crystal, space group, system, method, result
AcVO₄, #141, -, r²SCAN+U, enthalpy of formation -3.22 eV/atom
Ta2AlC MAX phase, P63/mmc, (10-11) surface, r2SCAN meta-GGA, surface energy γ 2.52 J/m^2